First-principles data

r²SCAN+U predicts that PuCd₃O₆ (P1̄) has an energy above hull of 60 meV/atom and a density of 7.69 g/cm³.